First-principles data

HfZr2Ag (space group P4/mmm), (110) surface, 11.1 Å film; HSE12s (remark: doubtful: it includes the strain energy of another functional's geometry); E_surf: 1.73 J/m^2
rhombohedral HfGe4SiN8 (space group R3m), neutral germanium vacancy (6-fold site), 28-atom supercell, referenced to the pure elements; PET-OMat-S (machine-learned potential); energy of formation: 5.78 eV
tetragonal Ba4LaO5 (space group I4), fluorine substitutional on oxygen (next to 5 Ba and 1 La), site fraction 1/15; PBEsol; electronic density of states near the Fermi level (within about 0.4 eV): 0.242 states/eV per atom
CsNiCl3-type RbCoCl3, (11-20) slab, t_film = 13.8 Å; PBEsol; electronic density of states near the Fermi level (within about 0.2 eV): 0.862 states/eV per atom; electron spin polarization in an energy window around EF: -97.48 %; highest spin magnetic moment among all atomic sites: 2.484 Bohr magnetons
monoclinic FeBi2F8 (space group C2/m); SevenNet-l3i5 (machine-learned potential); average volume per atom: 15.1 Å³/atom
tetragonal Zr2Ru3In (space group P4/mmm), gold substitutional on ruthenium (next to 6 Ru and 8 Zr), site fraction 1/12; LDA (remark: doubtful: it includes the strain energy of another functional's geometry); energy of substitution: 0.10 eV
tetragonal Ba2Nb5O9 (space group P4/mmm), calcium substitutional on niobium (4-fold site), site fraction 1/10; PBEsol+DMFT; largest long-lived d-shell local moment in the paramagnetic state: 0.221 Bohr magnetons; largest instantaneous d-shell magnetic moment: 1.576 Bohr magnetons
monoclinic PbGe4O9 (space group C2), neutral oxygen vacancy (site 5 of 5), 28-atom supercell, referenced to the pure elements; LDA (remark: doubtful: it includes the strain energy of another functional's geometry); energy of formation: 3.58 eV
orthorhombic Ga4NPAs2 (space group Amm2); HSE06; calculated energy separation between the highest filled and lowest empty states: 0.174 eV
tetragonal Ag3AuGeSb3 (space group P4/mmm); r²SCAN; ΔHf: 0.22 eV atom⁻¹
tetragonal BaCe2ZnS5 (space group I4/mcm), selenium substitutional on sulfur (4-fold site), site fraction 1/20; PBEsol; energy of substitution: 0.39 eV
cubic HfNH (space group F-43m), (110) slab, t_film = 7.0 Å; HSE06; calculated minimum direct band gap: 2.812 eV
orthorhombic ordered Ga0.25Al0.75P0.5As0.5 (space group Cmm2), neutral phosphorus on the arsenic site, 32-atom supercell, referenced to the pure elements; WC (remark: doubtful: it includes the strain energy of another functional's geometry); energy of formation: -0.29 eV
monoclinic ordered Mg0.25Cd0.75Te (space group Cm), (010) slab, t_film = 6.9 Å; r²SCAN; E_vac − E_CBM: 3.35 eV
ZrRh2, (100) slab, thickness ≈ 11 Å, Ru substituted for the outermost Rh; r²SCAN; electronic density of states near the Fermi level (within about 0.2 eV): 0.806 states/eV per atom
trigonal Nb4IrRhAl6 (space group P-3m1); PBEsol; average volume per atom: 15.2 Å³/atom
Ge7Si9 (space group Cm), neutral Si vacancy (site 4 of 9), 48-atom cell; r²SCAN (remark: doubtful: a label or description may not fit the structure that was computed); calculated energy separation between the highest filled and lowest empty states: 0.000 eV
Ba2LaTi2O7 (space group I4/mmm), neutral C interstitial, 24-atom cell; optB88-vdW+U; electronic density of states near the Fermi level (within about 0.4 eV): 0.125 states/eV per atom
trigonal Pt2In3 (space group P-3m1), magnesium substitutional on indium (6-fold site), site fraction 1/18; HSE06; electronic density of states near the Fermi level (within about 0.4 eV): 0.203 states/eV per atom
tetragonal Mg4In2N (space group I4_1/amd), (110) slab, t_film = 6.2 Å; LDA (remark: doubtful: it includes the strain energy of another functional's geometry); E_surf: 1.04 J/m^2
orthorhombic CaCu2O3 (space group Pmmn); PBEsol+DMFT; largest long-lived d-shell local moment in the paramagnetic state: 0.783 Bohr magnetons; largest instantaneous d-shell magnetic moment: 0.916 Bohr magnetons
rhombohedral Sc2AsS (space group R-3m); PBEsol; electronic density of states near the Fermi level (within about 0.4 eV): 0.385 states/eV per atom
trigonal YSc2S3 (space group P-3m1), (11-20) slab, t_film = 7.4 Å; SOGGA; workfunction: 2.95 eV
HfZr3N (space group Pm-3m); r²SCAN; bulk modulus: 143 GPa
trigonal Pb2SnSSe2 (space group P-3m1), (11-20) slab, t_film = 6.3 Å; HSE06; workfunction: 4.04 eV
hexagonal ScPtNiGa (space group P6_3mc), (10-10) slab, t_film = 3.6 Å; PBEsol; E_surf: 2.13 J/m^2
Ti5MoCu2 (space group I4/mmm), neutral Ti vacancy (next to 2 Cu, 4 Mo and 8 Ti), 32-atom cell; HSE06; electronic density of states near the Fermi level (within about 0.4 eV): 0.948 states/eV per atom
rhombohedral Sc4Ru2PdGa (space group R-3m), (11-20) slab, t_film = 6.8 Å; r²SCAN; E_surf: 1.64 J/m^2
orthorhombic CoTeO3 (space group Pnma); N12 (remark: not the ground state); ΔHf: -0.85 eV atom⁻¹
monoclinic TeOSe (space group P2_1/m), phosphorus substitutional on selenium, site fraction 1/8; r²SCAN+D3(BJ)-ATM; energy of substitution: 1.56 eV
monoclinic Zr2PdGe2 (space group C2/m), tin substitutional on germanium (next to 1 Ge, 3 Pd and 5 Zr), site fraction 1/12; vdW-DF3-opt1 (remark: doubtful: it includes the strain energy of another functional's geometry); energy of substitution: 0.95 eV
OsTlOCl4 (space group C2/m), sheet, 2 layers; HSE06; workfunction: 7.04 eV